Computed values

- BaH4O2I2 [C2/c], S substituting for I, 1 in 8: HSE06 unit-cell edge length a 11.34 Å, cell parameter along the b axis 7.598 Å, lattice parameter c 8.651 Å, relative change in mean atomic volume -0.806 %
- Sb2SnTe3Se2 [P1]: HSE06+D3 ρ 5.039 g/cm³, average nearest-neighbor distance ⟨d_NN⟩ 2.665 Å, unit-cell edge length a 6.978 Å, cell parameter along the b axis 6.908 Å, lattice parameter c 7.310 Å, mean bond length at the Se site for 2-fold coordination 2.572 Å
- Ga3S4 [I41/amd], Cd substituting for Ga (4-fold site), 1 in 12: HSE06 average DOS within approximately ±0.4 eV of the Fermi level 0.201 states/eV per atom
- Cd3ZnS3Te [#8]: r2SCAN (remark: doubtful) orientationally averaged effective hole mass (harmonic average) 0.351 mₑ
- In3NP2 [#8]: r2SCAN+rVV10 calculated highest occupied to lowest unoccupied eigenvalue gap 0.000 eV
- Ta6Nb2CN3 [#10], antimony on the niobium site (SbNb), 1 in 4: r2SCAN+SOC average DOS within approximately ±0.4 eV of the Fermi level 0.443 states/eV per atom
- TeO3 [R-3c], Ca substituting for Te, 1 in 8: PBEsol total spin moment m_s of the cell 4 μB, largest local magnetic moment (spin contribution) 0.386 μB
- WMo3Se7Te [#6], neutral antisite selenium on the molybdenum sublattice (SeMo) (next to 4 Se and 2 Te), 24-atom cell, from the pure elements: LDA (remark: doubtful: it includes the strain energy of another functional's geometry) ΔE_f 4.2 eV
- Y6PtIn2 [#189], neutral platinum self-interstitial (Pt_i), 27-atom cell: r2SCAN maximum host-atom displacement 0.591 Å
- SnGeSi6 [#156], neutral antisite germanium on the tin sublattice (GeSn), 32-atom cell, from the pure elements: r2SCAN+rVV10 ΔE_f -0.5 eV
- Ag2Al [#129], platinum on the silver site (PtAg) (next to 12 Ag), 1 in 16: MS0 (remark: doubtful: it includes the strain energy of another functional's geometry) energy of substitution 0.0 eV
- CaYPt4Sn2(11-20) surface [#187], 9.0 Å film: HSE06 work function φ 4.1 eV